DFT results

crystal & case & theory & remark & result \\
\hline
tetragonal barium titanium oxide & magnesium interstitial defect & DD-RSH-CAM & the perfect host is probably unstable at 0 K & shortest Mg–O bond length, q = +2 1.91 Å; shortest Mg–O bond length, q = +1 1.90 Å \\
reaction cyclo[CCCHCHCH]* → CHCHCHCC* on Al-terminated RuAl(100) precovered with 5.6 Cl per nm² & simulation cell of 1.07 nm² in the surface plane & harmonic transition-state theory on RPBE//rev-vdW-DF2 & the surface itself rearranges; the search may have missed a lower arrangement of the layer & 300 °C reverse rate constant, log10(k/s⁻¹) 8.2 \\
aqueous cleavage of the Si-N bond of Si(OH)3-NH2 (a cluster model of silicon nitride) by NH2OH (by its O) & with 3 extra explicit water molecules and 1 M etchant, via an associative route & LC-ωPBE-D3(BJ)/SMD//B3LYP-D4 & this method missed its lab check; in ωB97M-V/SMD it lies below a neighboring minimum, so is no barrier from that side & relative free energy of the second transition structure (H transfer) at 25 °C, with the sum of the isolated reactants set to zero 14.4 kJ mol⁻¹ \\
an extra Na atom in amorphous Ru50Ta50 & relaxed from the largest voids, mean over sites & DFT (r2SCAN) & a learned potential made the glass & net atomic charge of Na from Bader analysis, saddle point of the easiest hop 0.71 e; volume enclosed by the zero-flux surfaces around Na at the lowest-barrier hop's saddle point 6.9 Å3; μ(Na) at the saddle point, lowest-barrier hop 0.0 Bohr magnetons; nearest-neighbour distance of Na at the saddle point of the lowest-barrier hop 2.48 Å \\
As-doped wurtzite AlN (4.17% anion substitution) & fully relaxed Al48N46As2 supercell, single-domain & DFT (r2SCAN) & not checked against measurements & 33 component of the piezoelectric stress tensor e 1.38 C/m²; 31 component of the piezoelectric stress tensor e -0.49 C/m²; 15 component of the piezoelectric stress tensor e -0.28 C/m²; substrate-clamped piezoelectric coefficient (e31,f) -0.85 C/m² \\
the transition state of the gas-phase oxidative addition Ir(MeCp) + CH4 → IrH(MeCp)(CH3) & singlet path, step 2 of 2 & ωB97X-D3(BJ) & - & distance between the C and H atoms whose bond is broken in the reaction 1.21 Å; C–H Mayer BO (bond cleaved in the reaction) 0.69; iridium–carbon distance for the bond that the reaction forms 2.13 Å; iridium-carbon bond order from Mayer analysis for the bond that the reaction forms 0.54; iridium–hydrogen distance for the bond that the reaction forms 1.79 Å; iridium-hydrogen bond order from Mayer analysis for the bond that the reaction forms 0.34 \\
the aqueous oxidation of the Si-Sn bond of Si(OH)3-SnH3 (a cluster model of SiGeSn) by peracetic acid & 3 further explicit waters, etchant at 1 mol/L, multistep oxidation & ωB97M-V/SMD//B3LYP-D4 & this method missed its lab check & gas-phase electronic contribution to the activation free energy at 25 °C -8.9 kJ mol⁻¹; implicit-solvent correction to the activation free energy at 25 °C 3.8 kJ mol⁻¹; ΔZPVE term in ΔG‡ (25 °C) 10.9 kJ mol⁻¹; ΔH‡_thermal (25 °C, excl. ZPE) -1.7 kJ mol⁻¹; entropic contribution (−TΔS‡) to the Gibbs free energy of activation at 25 °C 58.7 kJ mol⁻¹ \\
a-InGaZnO4 at a low density of 4.75 g/cm³ & Ga atom (neighbours O at 1.84, 1.86, 1.91 and 1.94 Å; nearest metal Ga at 2.81 Å; 4.01 Å from the defect) at an O vacancy holding two H (charge +1; as H2; the missing O was bonded to 1 Ga and 2 Zn; nearest metals Ga at 1.8 Å, Zn at 2.6 Å, Zn at 2.8 Å, In at 3.1 Å and Ga at 3.7 Å) & HSE06 on r2SCAN geometries & a learned potential made the glass; the structure isn't a minimum in HSE06; this form is never the stable one in HSE06 & s-projected atomic spin population (PAW sphere) 0.002 electrons; p contribution to the atom's net spin in its projector augmented-wave (PAW) sphere -0.001 electrons; spin-up minus spin-down d occupation in the atom's PAW sphere 0.002 electrons \\
chlorine-covered silicon (001) 2×1 surface & reaction PH3(g) + Cl* → PH2* + HCl(g) (exchange with a surface group; the two bonds swap partners) at a surface Ge atom next to Ge, 2.36 nm² slab cell & rev-vdW-DF2//r2SCAN+rVV10 & not checked against measurements & activation energy from the adsorbed state 0.67 eV; ΔE_TS with reactants at infinite separation as reference 0.54 eV; E_b,rev from an intermediate state 0.22 eV \\
the gas-phase reaction Hf(OEt)4 + NH3 → Hf(NH2)(OEt)3 + EtOH & - & transition-state theory on ωB97M-V//PBE0-D3(BJ) & not checked against measurements; the saddle lies below the separated products; the barrier from the reactants' complex may be much higher & log10 of the pseudo-first-order rate coefficient (s⁻¹) at 200 °C under 100 Pa of the co-reactant -3.5; log10 of the pseudo-first-order rate coefficient (s⁻¹) at 300 °C under 100 Pa of the co-reactant -2.7; log10 of the pseudo-first-order rate coefficient (s⁻¹) at 400 °C under 100 Pa of the co-reactant -2.1 \\
bare TiN(100) & bis(ethylcyclopentadienyl)ruthenium adsorbed on a full inhibitor layer of benzotriazole (bound by benzotriazole → C6H4N3* + ½ H2; 5.0 per nm²), less one molecule per cell,, 1.78 nm² cell & transition-state theory on r2SCAN+rVV10 & not checked against measurements; with estimated vibrations & Arrhenius E_des for intact molecular desorption at 250 °C 0.57 eV; log₁₀ of the Arrhenius prefactor for desorption of the intact molecule, in s⁻¹, at 250 °C 18.2; log10(k_des/s⁻¹) for molecular desorption at 150 °C 11.5; log10(k_des/s⁻¹) for molecular desorption at 250 °C 12.8 \\
t-phase HfO2 (P42/nmc) with 9.38% Ba (cation-site basis) and 4.69% compensating O vacancies (O-site basis) & cell and ions relaxed to zero stress, single Hf29Ba3O61 SQS cell & hybrid DFT (HSE06) & the same calculation in r2SCAN+rVV10 missed its lab check; the tetragonal cell is distorted, and is tetragonal only on average & direction-averaged clamped-strain static permittivity 33.5; smallest principal static relative permittivity, strain-clamped 24.8; intermediate principal clamped static permittivity ε^S 30.4; largest principal static relative permittivity ε^S 45.3 \\
outward diffusion of O at the Ru(0001) surface & the most weakly bound atom of an adsorbed layer of 5.2 O atoms/nm² (3 per cell), with the others left on the surface, from its most stable site 2.15 to 4.3 Å deep to that up to 2.15 Å deep & RPBE on rescaled rev-vdW-DF2 geometries & not checked against measurements & zero-point-exclusive overall barrier height 1.40 eV \\
rutile titanium(IV) oxide & copper-for-titanium substitution, q = 0, S = 3/2, approximately C1 symmetry & DD-PBE0 on HSE06 geometries & a lower, rearranged state exists & total net spin on copper atoms 1.02 electrons; total net spin on oxygen atoms 1.99 electrons; total net spin on titanium atoms -0.02 electrons \\
bcc Mo(110) / 7.2 O atoms per nm² / hcp Ru(0001) junction & stack given from the bottom upwards, 14:15 matched surface cells, coherency strain up to 1.4%, azimuthal misorientation 11° between successive crystals' close-packed rows & LAK + Landauer transport & the same calculation in r2SCAN missed its lab check on sharp joins of pure metals; an idealized interface & resistance–area product (RA) 1.58 fΩ m²; average probability that an electron coming from the lower Mo is reflected 62.1 %; mean electron reflectance for downward incidence from the upper Ru 74.3 %; specific Landauer conductance (per unit area) 0.4317 ×10¹⁵ S/m² \\
β-Si3N4(0001) surface terminated with 6.0 OH nm⁻² and 6.0 NH nm⁻² & bis(ethylcyclopentadienyl)ruthenium adsorbed, lateral cell area: 1.50 nm² & transition-state theory on optB88-vdW//r2SCAN+rVV10 & not checked against measurements; the slab has a lower form & Arrhenius E_des for intact molecular desorption at 250 °C 0.93 eV; log10(k_des/s⁻¹) for molecular desorption at 150 °C 6.7; log10(k_des/s⁻¹) for molecular desorption at 250 °C 8.8; log10(k_des/s⁻¹) for molecular desorption at 350 °C 10.2; log10(k_des/s⁻¹) for molecular desorption at 450 °C 11.2 \\
gas-phase dissociation SeCl(NMe2) → SeCl + NMe2 & - & PBE0-D3(BJ)//ωB97X-D3(BJ) & not checked against measurements & bond dissociation energy at 0 K 2.27 eV \\
the gas-phase dissociative electron attachment e⁻ + Zr(OEt)3 → Zr(OEt)2 + OEt⁻ & - & PBE0-D3(BJ)//ωB97X-D3(BJ) & not checked against measurements; a ground state's spin is unsure & thermochemical reaction threshold ΔE(0 K) 3.56 eV \\
cluster of 4 Ru atoms on adsorbate-free tetragonal W2N(001) isostructural with β-Mo2N & most stable structure located, not reacted with the substrate & DFT (PBEsol) & the same calculation in r2SCAN+rVV10 missed its lab check; rests on an intact structure that is metastable against reacting with the surface; the surface is metastable, as it has a lower form & energy per atom to break the cluster up completely into isolated adatoms on the surface 0.21 eV; energy required to detach a single atom from the cluster onto the bare surface as an isolated adatom 0.52 eV; energy per metal atom referenced to the bulk phase of the metal 0.95 eV; E_b/n relative to isolated gas-phase atoms (positive = bound) 6.82 eV; fragmentation energy, N → 2 + 2 atoms, both fragments adsorbed 1.40 eV \\
Mo adsorbed on the Si-terminated (112) surface of tetragonal MoSi2 with 12.1 preadsorbed F atoms per nm² & simulation cell of 1.24 nm² in the surface plane & rev-vdW-DF2 & the surface itself rearranges; an adsorbed atom has sunk below the surface; may include a further rebuilding of the surface & total net Bader charge summed over the adsorbate atoms 0.61 e; ΔΦ (after minus before adsorption) -0.32 eV; highest-frequency harmonic mode of the adsorbate 193 cm⁻¹ \\
alpha-quartz silicon(IV) oxide & tellurium-for-oxygen substitution, lowest formation energy configuration for each q & hybrid DFT (HSE06) & the supercell may bias an open shell's anisotropy; not checked against measurements & CTL (+1/0) referenced to the valence band edge, cell volume changed hydrostatically by -1.5% 2.807 eV; CTL (+1/0) referenced to the valence band edge, cell volume changed hydrostatically by +1.5% 2.697 eV; defect level E(+1/0) − E_v, (001) biaxial strain of -2% 2.894 eV; defect level E(+1/0) − E_v, (001) biaxial strain of +2% 2.587 eV; thermodynamic transition level (+1/0) relative to the valence band maximum, uniaxial stress along [100] giving -1% strain, energetically preferred orientation 2.786 eV; thermodynamic transition level (+1/0) relative to the valence band maximum, uniaxial stress along [100] giving +1% strain, energetically preferred orientation 2.712 eV \\
Ir(111) (clean surface) & C atom (bonded to 3 H and N; one of 8 alike) of intact adsorbed Sn(NMe2)4, coverage = 0.98/nm2 & r2SCAN+rVV10 & partly dissociated, with a bond stretched by over 18%; at best metastable, as a reacted form is lower & minimum C–H bond length 1.09 Å; largest bonded C–H distance 1.10 Å; d_C-N 1.45 Å; height above the topmost non-hydrogen atom of the adsorbate-free surface 5.1 Å \\
bare Cu(111) slab & bis(ethylcyclopentadienyl)ruthenium adsorbed on a full inhibitor layer of ethanethiol (bound by EtSH → C2H5S* + ½ H2; 6.1 per nm²), less one molecule per cell,, lateral cell area: 1.48 nm² & r2SCAN+rVV10 & - & closest H···H contact between the adsorbed molecule and the inhibitor layer 2.22 Å; h(Ru) of the precursor above the uppermost heavy atom of the unperturbed layer 2.0 Å; Q_Bader(adsorbate) 0.00 e \\
a parallel bilayer of WSe2 in AbA BcB stacking & under a vertical pressure of 1 GPa, sites lettered from the bottom, anions in capitals & optB86b-vdW & not checked against measurements; sensitive to the choice of valence shells & vdW gap d_vdW (atomic plane to atomic plane) 3.075 Å \\